SnSiO4 (C2221), +2% biaxial strain in the (001) plane, other dimensions held; DFT-PBEsol (remark: doubtful); hole effective mass m_h* harmonically averaged over directions: 3.899 m0
tausonite (strontium titanate), under uniaxial strain of +2% in the [001] direction; vdW-DF (remark: doubtful); hole effective mass m_h* harmonically averaged over directions: 1.259 m0
Mg2Zn3O5 (R-3m), at 9 GPa; DFT-PBE; hole effective mass m_h* harmonically averaged over directions: 1.196 m0
Na2La2Sn3O10 (I4/mmm, No. 139); DFT-r2SCAN (remark: doubtful); hole effective mass m_h* harmonically averaged over directions: 2.934 m0
Bi3SbSeTe5 (Cm, No. 8); r2SCAN+rVV10 (remark: doubtful: the gap is so narrow that the bands may be inverted); hole effective mass m_h* harmonically averaged over directions: 0.054 m0
BaSrZr2O6 (P4/mmm, No. 123); r2SCAN+rVV10 (remark: doubtful); hole effective mass m_h* harmonically averaged over directions: 1.226 m0
lead indium niobate (Pb2InNbO6) (Pmm2, No. 25); rev-vdW-DF2; hole effective mass m_h* harmonically averaged over directions: 0.744 m0
lithium niobate (LiNbO3) (C2/m, No. 12), (010) plane strained biaxially by -2.25%, remaining dimensions unchanged; DFT (LDA); hole effective mass m_h* harmonically averaged over directions: 1.422 m0